Relaxed structures from a DFT study of these cases:
- a 2-atom Au cluster on β-Si3N4(10-10) with 4.5 NH2 and 4.5 NH per nm²
- a single Au adatom on β-Si3N4(10-10) with 4.5 NH2 and 4.5 NH per nm²
- a 3-atom Au cluster on β-Si3N4(10-10) with 4.5 NH2 and 4.5 NH per nm²
- a 4-atom Au cluster on β-Si3N4(10-10) with 4.5 NH2 and 4.5 NH per nm²
- a 5-atom Au cluster on β-Si3N4(10-10) with 4.5 NH2 and 4.5 NH per nm²
- a 6-atom Au cluster on β-Si3N4(10-10) with 4.5 NH2 and 4.5 NH per nm²

They can include metastable forms and reference structures, such as a clean host or a free molecule. Learned potentials proposed many of the starting structures, and made any amorphous part.

A slab (Au2H30N54Si36), relaxed in r2SCAN+rVV10 with the first 48 atoms held:
122
Lattice="11.5584 0 0 -1.5723 11.451 0 0 0 27.6" pbc="T T F"
H 10.956 0.417 2
H 8.768 2.326 2
H 6.58 4.234 2
H 4.391 6.142 2
H 2.203 8.051 2
H 0.014 9.96 2
H 4.838 0.961 3.159
H 2.649 2.87 3.159
H 0.461 4.778 3.159
H 9.831 6.686 3.159
H 7.642 8.595 3.159
H 5.454 10.504 3.159
Si 10.872 0.317 3.477
Si 8.683 2.225 3.477
Si 6.495 4.134 3.477
Si 4.306 6.042 3.477
Si 2.118 7.951 3.477
Si -0.071 9.859 3.477
N 5.232 0.477 3.956
N 9.247 0.663 3.975
N 3.044 2.386 3.956
N 7.058 2.571 3.975
N 0.855 4.294 3.956
N 4.87 4.48 3.975
N 10.225 6.203 3.956
N 2.681 6.388 3.975
N 8.037 8.111 3.956
N 0.493 8.297 3.975
N 5.848 10.02 3.956
N 9.863 10.205 3.975
N 0.355 1.511 4.179
N 9.725 3.42 4.179
N 7.536 5.328 4.179
N 5.348 7.237 4.179
N 3.159 9.145 4.179
N 0.971 11.054 4.179
Si 1.998 1.186 4.629
Si -0.19 3.095 4.629
Si 9.18 5.004 4.629
Si 6.991 6.912 4.629
Si 4.803 8.82 4.629
Si 2.614 10.729 4.629
Si 6.138 1.516 4.997
Si 3.95 3.425 4.997
Si 1.761 5.333 4.997
Si -0.427 7.242 4.997
Si 8.943 9.15 4.997
Si 6.754 11.059 4.997
N 7.253 0.6 5.944
N 5.063 2.502 5.939
N 2.876 4.415 5.939
N 10.057 8.234 5.949
N 7.866 10.142 5.948
N 0.689 6.324 5.953
N 2.128 1.295 6.359
N -0.088 3.174 6.352
N 9.288 5.082 6.358
N 7.109 6.992 6.358
N 4.927 8.9 6.358
N 2.75 10.835 6.362
Si 3.211 0.339 7.296
Si 1.037 2.268 7.308
Si 10.416 4.171 7.311
Si 8.228 6.076 7.316
Si 6.044 7.975 7.318
Si 3.857 9.88 7.304
Si 7.402 0.743 7.662
Si 5.205 2.662 7.65
Si 2.996 4.568 7.66
Si 0.823 6.461 7.687
Si 10.181 8.367 7.68
Si 7.992 10.276 7.677
N 6.83 2.317 8.121
N 4.634 4.211 8.104
N 9.019 0.41 8.153
N 2.466 6.136 8.164
N 0.256 8.033 8.164
N 9.621 9.944 8.153
N 4.24 1.349 8.349
N 1.976 3.334 8.258
N -0.224 5.242 8.285
N 9.128 7.16 8.291
N 6.923 9.082 8.293
N 0.752 10.757 8.334
N 4.743 10.999 8.299
N 0.158 1.232 8.373
N 9.528 3.146 8.395
N 7.339 5.051 8.406
N 5.163 6.936 8.389
N 2.958 8.863 8.36
H 4.984 0.658 8.613
Si 5.691 5.357 8.85
Si 10.096 1.57 8.877
Si 7.896 3.469 8.864
Si 3.54 7.315 8.904
Si 1.334 9.199 8.858
Si -0.861 11.105 8.861
H 9.317 6.842 9.231
H 7.122 8.755 9.229
H 5.044 10.593 9.178
H 1.866 3.26 9.264
H -0.138 4.995 9.26
Au 3.488 1.755 10.292
N 5.472 5.026 10.515
N 10.083 1.311 10.575
N 7.825 3.14 10.555
N 3.566 7.311 10.608
N 1.315 9.001 10.563
N -0.891 10.836 10.559
H 4.78 4.361 10.834
H 9.209 1.566 11.018
H 6.896 3.201 10.95
H 4.053 6.534 11.027
H 0.418 9.265 10.961
H 2.038 9.526 11.044
H 9.744 10.984 10.951
H 10.865 1.702 11.089
H 8.462 3.67 11.135
H 2.682 7.505 11.06
H -0.237 11.421 11.08
H 6.012 5.429 11.263
Au 2.422 2.309 12.472

A slab (Au2H30N54Si36), relaxed in r2SCAN+rVV10 with the first 48 atoms held:
122
Lattice="11.5584 0 0 -1.5723 11.451 0 0 0 27.6" pbc="T T F"
H 10.956 0.417 2
H 8.768 2.326 2
H 6.58 4.234 2
H 4.391 6.142 2
H 2.203 8.051 2
H 0.014 9.96 2
H 4.838 0.961 3.159
H 2.649 2.87 3.159
H 0.461 4.778 3.159
H 9.831 6.686 3.159
H 7.642 8.595 3.159
H 5.454 10.504 3.159
Si 10.872 0.317 3.477
Si 8.683 2.225 3.477
Si 6.495 4.134 3.477
Si 4.306 6.042 3.477
Si 2.118 7.951 3.477
Si -0.071 9.859 3.477
N 5.232 0.477 3.956
N 9.247 0.663 3.975
N 3.044 2.386 3.956
N 7.058 2.571 3.975
N 0.855 4.294 3.956
N 4.87 4.48 3.975
N 10.225 6.203 3.956
N 2.681 6.388 3.975
N 8.037 8.111 3.956
N 0.493 8.297 3.975
N 5.848 10.02 3.956
N 9.863 10.205 3.975
N 0.355 1.511 4.179
N 9.725 3.42 4.179
N 7.536 5.328 4.179
N 5.348 7.237 4.179
N 3.159 9.145 4.179
N 0.971 11.054 4.179
Si 1.998 1.186 4.629
Si -0.19 3.095 4.629
Si 9.18 5.004 4.629
Si 6.991 6.912 4.629
Si 4.803 8.82 4.629
Si 2.614 10.729 4.629
Si 6.138 1.516 4.997
Si 3.95 3.425 4.997
Si 1.761 5.333 4.997
Si -0.427 7.242 4.997
Si 8.943 9.15 4.997
Si 6.754 11.059 4.997
N 7.253 0.598 5.941
N 5.061 2.505 5.948
N 2.875 4.416 5.946
N 0.684 6.325 5.945
N 10.058 8.234 5.942
N 7.866 10.139 5.946
N 2.113 1.262 6.358
N -0.068 3.173 6.359
N 9.311 5.087 6.358
N 7.129 7.014 6.364
N 4.933 8.92 6.36
N 2.721 10.802 6.353
Si 3.234 0.344 7.312
Si 1.05 2.253 7.316
Si 10.425 4.16 7.316
Si 8.237 6.062 7.305
Si 6.018 7.969 7.299
Si 3.843 9.892 7.31
Si 7.372 0.741 7.664
Si 5.186 2.637 7.677
Si 2.997 4.547 7.676
Si 0.81 6.459 7.673
Si 10.205 8.379 7.659
Si 8.006 10.302 7.663
N 9.008 0.403 8.13
N 6.824 2.312 8.147
N 2.438 6.123 8.144
N 0.263 8.04 8.149
N 9.632 9.948 8.123
N 4.63 4.21 8.158
N 4.143 1.423 8.29
N 1.946 3.34 8.298
N -0.251 5.26 8.3
N 5.133 6.928 8.336
N 9.123 7.179 8.299
N 4.777 10.963 8.261
N 0.164 1.222 8.396
N 9.537 3.125 8.385
N 7.345 5.037 8.366
N 2.966 8.854 8.375
N 7.039 8.983 8.356
N 0.778 10.766 8.39
H 7.785 8.298 8.624
Si 10.088 1.547 8.866
Si 7.905 3.462 8.866
Si 5.713 5.37 8.856
Si 3.517 7.275 8.862
Si 1.345 9.193 8.878
Si -0.852 11.092 8.865
H 4.317 1.116 9.237
H 2.225 2.958 9.191
H 0.054 4.861 9.178
H 9.451 6.766 9.164
H 4.75 10.819 9.267
Au 6.24 9.302 10.305
N 10.011 1.231 10.552
N 7.853 3.204 10.564
N 5.69 5.141 10.562
N 3.472 6.974 10.553
N 1.332 8.93 10.574
N -0.922 10.77 10.555
H 4.785 5.401 10.949
H 2.541 7.098 10.934
H 9.71 10.921 10.941
H 9.086 1.332 10.954
H 6.967 3.482 10.977
H 0.464 9.19 11.027
H 10.681 1.712 11.137
H 8.608 3.618 11.094
H 6.391 5.689 11.05
H 4.102 7.57 11.094
H 2.126 9.29 11.09
H -0.25 11.272 11.122
Au 5.072 9.662 12.478

A slab (Au2H30N54Si36), relaxed in PBEsol with the first 48 atoms held:
122
Lattice="11.5584 0 0 -1.5723 11.451 0 0 0 27.6" pbc="T T F"
H 10.956 0.417 2
H 8.768 2.326 2
H 6.58 4.234 2
H 4.391 6.142 2
H 2.203 8.051 2
H 0.014 9.96 2
H 4.838 0.961 3.159
H 2.649 2.87 3.159
H 0.461 4.778 3.159
H 9.831 6.686 3.159
H 7.642 8.595 3.159
H 5.454 10.504 3.159
Si 10.872 0.317 3.477
Si 8.683 2.225 3.477
Si 6.495 4.134 3.477
Si 4.306 6.042 3.477
Si 2.118 7.951 3.477
Si -0.071 9.859 3.477
N 5.232 0.477 3.956
N 9.247 0.663 3.975
N 3.044 2.386 3.956
N 7.058 2.571 3.975
N 0.855 4.294 3.956
N 4.87 4.48 3.975
N 10.225 6.203 3.956
N 2.681 6.388 3.975
N 8.037 8.111 3.956
N 0.493 8.297 3.975
N 5.848 10.02 3.956
N 9.863 10.205 3.975
N 0.355 1.511 4.179
N 9.725 3.42 4.179
N 7.536 5.328 4.179
N 5.348 7.237 4.179
N 3.159 9.145 4.179
N 0.971 11.054 4.179
Si 1.998 1.186 4.629
Si -0.19 3.095 4.629
Si 9.18 5.004 4.629
Si 6.991 6.912 4.629
Si 4.803 8.82 4.629
Si 2.614 10.729 4.629
Si 6.138 1.516 4.997
Si 3.95 3.425 4.997
Si 1.761 5.333 4.997
Si -0.427 7.242 4.997
Si 8.943 9.15 4.997
Si 6.754 11.059 4.997
N 7.248 0.597 5.944
N 7.867 10.131 5.938
N 5.069 2.514 5.952
N 2.884 4.432 5.964
N 0.7 6.334 5.966
N 10.059 8.228 5.952
N 2.113 1.283 6.371
N -0.074 3.178 6.374
N 9.306 5.091 6.369
N 7.122 7.004 6.356
N 4.917 8.91 6.352
N 2.729 10.833 6.359
Si 3.246 0.378 7.326
Si 1.061 2.284 7.34
Si 10.436 4.191 7.337
Si 8.253 6.105 7.322
Si 6.069 8.018 7.303
Si 3.873 9.929 7.305
Si 7.393 0.733 7.668
Si 5.202 2.643 7.679
Si 3.02 4.574 7.702
Si 0.842 6.481 7.705
Si 10.201 8.382 7.678
Si 8.006 10.283 7.661
N 9.054 0.438 8.072
N 9.652 9.972 8.12
N 6.847 2.316 8.157
N 4.662 4.22 8.174
N 2.487 6.159 8.237
N 0.279 8.063 8.174
N 4.157 1.442 8.341
N 1.987 3.348 8.33
N -0.187 5.25 8.313
N 9.171 7.168 8.296
N 6.972 9.083 8.278
N 4.761 11.002 8.307
N 7.362 5.086 8.432
N 5.175 6.976 8.37
N 2.962 8.905 8.368
N 0.782 10.815 8.43
N 0.177 1.267 8.471
N 9.543 3.173 8.458
Si 10.076 1.571 8.868
Si 7.886 3.498 8.874
Si 5.708 5.415 8.863
Si 3.572 7.377 8.88
Si 1.345 9.232 8.877
Si -0.861 11.111 8.882
H 4.605 0.916 9.097
H 2.353 2.887 9.166
H 0.036 4.892 9.241
H 9.148 7.01 9.302
H 6.773 9.087 9.295
H 4.984 10.648 9.26
N 9.8 1.288 10.62
N 7.735 3.257 10.594
N 5.446 5.332 10.584
N 1.335 9.003 10.603
N -1.038 10.764 10.572
N 3.675 7.499 10.651
H 7.056 2.575 10.929
H 9.578 10.519 10.897
H 9.223 2.085 10.962
H 5.465 4.393 10.979
H 4.027 6.607 11.035
H 2.744 7.76 11.027
H 0.394 9.19 10.975
H 6.032 5.958 11.143
Au 5.155 9.105 11.069
H 1.985 9.642 11.076
Au 6.854 10.99 11.063
H 10.673 1.23 11.151
H 7.82 4.049 11.227
H -0.532 11.309 11.269

A slab (Au2H30N54Si36), relaxed in rev-vdW-DF2 with the first 48 atoms held:
122
Lattice="11.5584 0 0 -1.5723 11.451 0 0 0 27.6" pbc="T T F"
H 10.956 0.417 2
H 8.768 2.326 2
H 6.58 4.234 2
H 4.391 6.142 2
H 2.203 8.051 2
H 0.014 9.96 2
H 4.838 0.961 3.159
H 2.649 2.87 3.159
H 0.461 4.778 3.159
H 9.831 6.686 3.159
H 7.642 8.595 3.159
H 5.454 10.504 3.159
Si 10.872 0.317 3.477
Si 8.683 2.225 3.477
Si 6.495 4.134 3.477
Si 4.306 6.042 3.477
Si 2.118 7.951 3.477
Si -0.071 9.859 3.477
N 5.232 0.477 3.956
N 9.247 0.663 3.975
N 3.044 2.386 3.956
N 7.058 2.571 3.975
N 0.855 4.294 3.956
N 4.87 4.48 3.975
N 10.225 6.203 3.956
N 2.681 6.388 3.975
N 8.037 8.111 3.956
N 0.493 8.297 3.975
N 5.848 10.02 3.956
N 9.863 10.205 3.975
N 0.355 1.511 4.179
N 9.725 3.42 4.179
N 7.536 5.328 4.179
N 5.348 7.237 4.179
N 3.159 9.145 4.179
N 0.971 11.054 4.179
Si 1.998 1.186 4.629
Si -0.19 3.095 4.629
Si 9.18 5.004 4.629
Si 6.991 6.912 4.629
Si 4.803 8.82 4.629
Si 2.614 10.729 4.629
Si 6.138 1.516 4.997
Si 3.95 3.425 4.997
Si 1.761 5.333 4.997
Si -0.427 7.242 4.997
Si 8.943 9.15 4.997
Si 6.754 11.059 4.997
N 7.25 0.599 5.949
N 7.869 10.135 5.943
N 5.067 2.511 5.956
N 2.882 4.429 5.968
N 0.699 6.332 5.969
N 10.059 8.227 5.955
N 2.108 1.28 6.375
N -0.08 3.178 6.377
N 9.299 5.094 6.372
N 7.112 7.002 6.361
N 4.91 8.907 6.358
N 2.722 10.828 6.364
Si 3.246 0.379 7.335
Si 1.06 2.286 7.346
Si 10.435 4.196 7.343
Si 8.25 6.11 7.331
Si 6.065 8.02 7.314
Si 3.87 9.93 7.315
Si 7.401 0.743 7.675
Si 5.21 2.651 7.686
Si 3.026 4.58 7.707
Si 0.847 6.488 7.709
Si 10.204 8.389 7.684
Si 8.011 10.293 7.668
N 9.062 0.448 8.094
N 9.66 9.981 8.125
N 6.857 2.329 8.16
N 4.673 4.233 8.172
N 2.494 6.167 8.237
N 0.287 8.074 8.174
N 4.161 1.45 8.334
N 1.984 3.36 8.324
N -0.193 5.265 8.313
N 9.167 7.18 8.305
N 6.975 9.089 8.287
N 4.774 11.003 8.304
N 5.179 6.99 8.403
N 2.969 8.917 8.402
N 0.183 1.276 8.489
N 9.546 3.186 8.475
N 7.366 5.098 8.453
N 0.789 10.826 8.457
Si 10.084 1.587 8.892
Si 7.889 3.509 8.895
Si 5.711 5.423 8.884
Si 3.57 7.38 8.905
Si 1.345 9.239 8.899
Si -0.859 11.12 8.9
H 4.488 1.009 9.194
H 2.211 3.001 9.25
H -0.095 5.005 9.293
H 9.04 7.113 9.313
H 6.765 9.103 9.296
H 4.94 10.693 9.275
N 7.72 3.263 10.612
N 5.439 5.307 10.604
N 1.307 8.984 10.624
N -1.049 10.763 10.589
N 9.834 1.319 10.653
N 3.649 7.47 10.681
H 9.576 10.505 10.92
H 9.277 2.108 11.019
H 7.067 2.561 10.956
H 5.454 4.363 10.985
H 0.363 9.123 10.994
H 3.997 6.583 11.067
H 2.724 7.716 11.064
H 1.935 9.617 11.132
H 10.708 1.242 11.175
H 6.019 5.915 11.187
Au 5.136 9.1 11.162
Au 6.843 11.005 11.156
H 7.819 4.04 11.261
H -0.531 11.28 11.298

A slab (Au2H30N54Si36), relaxed in PBEsol with the first 48 atoms held:
122
Lattice="11.5584 0 0 -1.5723 11.451 0 0 0 27.6" pbc="T T F"
H 10.956 0.417 2
H 8.768 2.326 2
H 6.58 4.234 2
H 4.391 6.142 2
H 2.203 8.051 2
H 0.014 9.96 2
H 4.838 0.961 3.159
H 2.649 2.87 3.159
H 0.461 4.778 3.159
H 9.831 6.686 3.159
H 7.642 8.595 3.159
H 5.454 10.504 3.159
Si 10.872 0.317 3.477
Si 8.683 2.225 3.477
Si 6.495 4.134 3.477
Si 4.306 6.042 3.477
Si 2.118 7.951 3.477
Si -0.071 9.859 3.477
N 5.232 0.477 3.956
N 9.247 0.663 3.975
N 3.044 2.386 3.956
N 7.058 2.571 3.975
N 0.855 4.294 3.956
N 4.87 4.48 3.975
N 10.225 6.203 3.956
N 2.681 6.388 3.975
N 8.037 8.111 3.956
N 0.493 8.297 3.975
N 5.848 10.02 3.956
N 9.863 10.205 3.975
N 0.355 1.511 4.179
N 9.725 3.42 4.179
N 7.536 5.328 4.179
N 5.348 7.237 4.179
N 3.159 9.145 4.179
N 0.971 11.054 4.179
Si 1.998 1.186 4.629
Si -0.19 3.095 4.629
Si 9.18 5.004 4.629
Si 6.991 6.912 4.629
Si 4.803 8.82 4.629
Si 2.614 10.729 4.629
Si 6.138 1.516 4.997
Si 3.95 3.425 4.997
Si 1.761 5.333 4.997
Si -0.427 7.242 4.997
Si 8.943 9.15 4.997
Si 6.754 11.059 4.997
N 7.256 0.603 5.949
N 5.064 2.504 5.949
N 2.877 4.417 5.946
N 0.691 6.327 5.958
N 10.06 8.238 5.955
N 7.869 10.146 5.954
N 2.13 1.292 6.364
N -0.08 3.178 6.359
N 9.294 5.085 6.365
N 7.115 6.994 6.364
N 4.934 8.903 6.364
N 2.756 10.839 6.368
Si 3.218 0.346 7.308
Si 1.048 2.274 7.32
Si 10.428 4.181 7.324
Si 8.239 6.086 7.33
Si 6.054 7.983 7.332
Si 3.865 9.886 7.315
Si 7.412 0.751 7.67
Si 5.21 2.668 7.665
Si 3.001 4.574 7.673
Si 0.833 6.47 7.695
Si 10.189 8.375 7.69
Si 8 10.283 7.688
N 6.84 2.326 8.137
N 4.64 4.218 8.127
N 9.029 0.419 8.164
N 2.477 6.148 8.173
N 0.266 8.043 8.176
N 9.63 9.954 8.17
N 1.983 3.34 8.281
N -0.22 5.256 8.31
N 9.133 7.171 8.318
N 6.926 9.093 8.317
N 4.744 11.012 8.32
N 0.172 1.242 8.4
N 4.255 1.346 8.376
N 9.544 3.158 8.423
N 7.352 5.063 8.435
N 5.176 6.947 8.418
N 2.97 8.875 8.388
N 0.763 10.766 8.361
H 5.028 0.635 8.605
Si 10.107 1.576 8.903
Si 7.907 3.477 8.889
Si 5.7 5.366 8.882
Si 3.549 7.322 8.935
Si 1.343 9.206 8.889
Si -0.851 11.113 8.893
H 9.411 6.783 9.219
H 7.179 8.72 9.232
H 5.072 10.58 9.188
H 2.033 3.123 9.286
H -0.027 4.924 9.253
Au 3.534 1.7 10.314
N 10.069 1.299 10.606
N 7.83 3.136 10.586
N 5.446 5.039 10.551
N 3.556 7.317 10.641
N 1.304 9.007 10.601
N -0.887 10.848 10.6
H 4.808 4.295 10.841
H 9.172 1.597 11.011
H 6.881 3.178 10.965
H 0.388 9.312 10.967
H 9.731 11.032 10.972
H 1.345 0.007 11.113
H 10.842 1.723 11.126
H 4.021 6.506 11.052
H 2.651 7.538 11.07
H 2.027 9.553 11.079
H 8.439 3.711 11.172
H 6 5.421 11.313
Au 2.543 2.096 12.562

A slab (Au2H30N54Si36), relaxed in rev-vdW-DF2 with the first 48 atoms held:
122
Lattice="11.5584 0 0 -1.5723 11.451 0 0 0 27.6" pbc="T T F"
H 10.956 0.417 2
H 8.768 2.326 2
H 6.58 4.234 2
H 4.391 6.142 2
H 2.203 8.051 2
H 0.014 9.96 2
H 4.838 0.961 3.159
H 2.649 2.87 3.159
H 0.461 4.778 3.159
H 9.831 6.686 3.159
H 7.642 8.595 3.159
H 5.454 10.504 3.159
Si 10.872 0.317 3.477
Si 8.683 2.225 3.477
Si 6.495 4.134 3.477
Si 4.306 6.042 3.477
Si 2.118 7.951 3.477
Si -0.071 9.859 3.477
N 5.232 0.477 3.956
N 9.247 0.663 3.975
N 3.044 2.386 3.956
N 7.058 2.571 3.975
N 0.855 4.294 3.956
N 4.87 4.48 3.975
N 10.225 6.203 3.956
N 2.681 6.388 3.975
N 8.037 8.111 3.956
N 0.493 8.297 3.975
N 5.848 10.02 3.956
N 9.863 10.205 3.975
N 0.355 1.511 4.179
N 9.725 3.42 4.179
N 7.536 5.328 4.179
N 5.348 7.237 4.179
N 3.159 9.145 4.179
N 0.971 11.054 4.179
Si 1.998 1.186 4.629
Si -0.19 3.095 4.629
Si 9.18 5.004 4.629
Si 6.991 6.912 4.629
Si 4.803 8.82 4.629
Si 2.614 10.729 4.629
Si 6.138 1.516 4.997
Si 3.95 3.425 4.997
Si 1.761 5.333 4.997
Si -0.427 7.242 4.997
Si 8.943 9.15 4.997
Si 6.754 11.059 4.997
N 7.255 0.599 5.951
N 5.062 2.504 5.95
N 2.879 4.416 5.953
N 0.69 6.324 5.963
N 10.058 8.234 5.959
N 7.868 10.144 5.958
N 2.131 1.291 6.369
N -0.081 3.174 6.364
N 9.297 5.081 6.367
N 7.117 6.991 6.369
N 4.933 8.901 6.367
N 2.755 10.837 6.374
Si 3.221 0.347 7.32
Si 1.054 2.276 7.33
Si 10.433 4.181 7.335
Si 8.247 6.085 7.336
Si 6.057 7.983 7.339
Si 3.867 9.884 7.324
Si 7.42 0.75 7.673
Si 5.218 2.677 7.667
Si 3.017 4.582 7.683
Si 0.843 6.474 7.704
Si 10.2 8.38 7.697
Si 8.01 10.289 7.694
N 6.851 2.328 8.12
N 4.66 4.231 8.141
N 9.041 0.428 8.171
N 2.489 6.156 8.185
N 0.277 8.05 8.182
N 9.643 9.962 8.173
N 2.007 3.334 8.287
N -0.204 5.253 8.316
N 9.145 7.172 8.322
N 6.937 9.095 8.32
N 4.759 11.006 8.326
N 0.184 1.251 8.427
N 4.261 1.358 8.382
N 9.553 3.167 8.449
N 5.188 6.955 8.438
N 2.981 8.88 8.412
N 0.777 10.775 8.392
N 7.374 5.065 8.456
H 5.018 0.653 8.624
Si 10.116 1.582 8.927
Si 7.909 3.469 8.894
Si 5.723 5.376 8.905
Si 1.353 9.207 8.911
Si -0.843 11.116 8.912
Si 3.561 7.327 8.961
H 5.064 10.591 9.209
H 1.962 3.204 9.303
H -0.101 4.993 9.297
H 9.344 6.844 9.267
H 7.13 8.766 9.267
Au 3.623 1.762 10.378
N 10.09 1.294 10.632
N 7.773 3.059 10.574
N 5.516 5.111 10.596
N 1.315 8.969 10.618
N -0.887 10.822 10.617
N 3.594 7.299 10.67
H 6.834 2.838 10.905
H 4.983 4.301 10.918
H 0.405 9.233 11.013
H 9.737 10.977 11.005
H 9.199 1.561 11.057
H 4.155 6.542 11.065
H 2.702 7.441 11.144
H 2.047 9.471 11.127
H 10.863 1.707 11.158
H -0.224 11.394 11.154
H 8.252 3.645 11.258
H 6.244 5.373 11.257
Au 2.713 2.3 12.663

A slab (Au3H30N54Si36, net moment 1 μB), relaxed in r2SCAN+rVV10 with the first 48 atoms held:
123
Lattice="11.5584 0 0 -1.5723 11.451 0 0 0 27.6" pbc="T T F"
H 10.956 0.417 2
H 8.768 2.326 2
H 6.58 4.234 2
H 4.391 6.142 2
H 2.203 8.051 2
H 0.014 9.96 2
H 4.838 0.961 3.159
H 2.649 2.87 3.159
H 0.461 4.778 3.159
H 9.831 6.686 3.159
H 7.642 8.595 3.159
H 5.454 10.504 3.159
Si 10.872 0.317 3.477
Si 8.683 2.225 3.477
Si 6.495 4.134 3.477
Si 4.306 6.042 3.477
Si 2.118 7.951 3.477
Si -0.071 9.859 3.477
N 5.232 0.477 3.956
N 9.247 0.663 3.975
N 3.044 2.386 3.956
N 7.058 2.571 3.975
N 0.855 4.294 3.956
N 4.87 4.48 3.975
N 10.225 6.203 3.956
N 2.681 6.388 3.975
N 8.037 8.111 3.956
N 0.493 8.297 3.975
N 5.848 10.02 3.956
N 9.863 10.205 3.975
N 0.355 1.511 4.179
N 9.725 3.42 4.179
N 7.536 5.328 4.179
N 5.348 7.237 4.179
N 3.159 9.145 4.179
N 0.971 11.054 4.179
Si 1.998 1.186 4.629
Si -0.19 3.095 4.629
Si 9.18 5.004 4.629
Si 6.991 6.912 4.629
Si 4.803 8.82 4.629
Si 2.614 10.729 4.629
Si 6.138 1.516 4.997
Si 3.95 3.425 4.997
Si 1.761 5.333 4.997
Si -0.427 7.242 4.997
Si 8.943 9.15 4.997
Si 6.754 11.059 4.997
N 5.066 2.503 5.949
N 2.88 4.413 5.932
N 0.681 6.322 5.938
N 10.06 8.237 5.948
N 7.265 0.602 5.959
N 7.875 10.152 5.959
N 2.109 1.263 6.347
N -0.083 3.185 6.349
N 9.289 5.103 6.354
N 7.1 7.006 6.364
N 4.908 8.906 6.365
N 2.728 10.818 6.362
Si 3.244 0.371 7.312
Si 1.062 2.279 7.284
Si 10.427 4.199 7.297
Si 8.232 6.099 7.314
Si 6.042 8.004 7.324
Si 3.857 9.912 7.323
Si 3.013 4.554 7.649
Si 7.397 0.744 7.691
Si 5.187 2.643 7.675
Si 0.821 6.458 7.656
Si 10.192 8.367 7.672
Si 8.009 10.291 7.692
N 6.83 2.322 8.149
N 4.649 4.233 8.139
N 2.477 6.153 8.063
N 0.276 8.036 8.149
N 9.044 0.426 8.22
N 1.975 3.348 8.24
N 9.65 9.943 8.159
N 0.168 1.246 8.349
N 4.151 1.439 8.289
N -0.225 5.264 8.282
N 9.151 7.161 8.301
N 6.968 9.075 8.286
N 4.785 10.98 8.283
N 9.514 3.179 8.36
N 7.341 5.081 8.409
N 5.152 6.983 8.431
N 2.962 8.893 8.43
N 0.777 10.799 8.398
Si 10.124 1.643 8.846
Si 7.886 3.493 8.84
Si 3.498 7.297 8.837
Si -0.866 11.136 8.842
Si 5.699 5.39 8.87
Si 1.31 9.223 8.859
H 2.001 3.16 9.24
H -0.021 4.929 9.224
H 9.452 6.746 9.172
H 3.908 1.486 9.275
H 7.049 8.832 9.262
H 4.697 10.878 9.284
N 10.237 1.764 10.614
N 7.822 3.205 10.55
N 5.519 5.204 10.57
N 3.251 7.001 10.587
N 1.175 9.013 10.57
N -1.11 11.06 10.557
H 6.896 3.047 10.923
H 4.883 4.503 10.938
H 0.509 8.351 10.94
H 10.584 0.888 11.007
H 9.332 2.028 11.007
H 4.132 6.772 11.044
H 2.789 7.803 11.015
H -1.103 10.133 10.955
H 1.079 0.209 11.1
Au 0.238 3.269 11.075
H 8.3 3.881 11.135
Au 1.969 5.213 11.05
H 6.289 5.374 11.196
H 1.287 9.806 11.184
Au 2.839 2.703 11.562
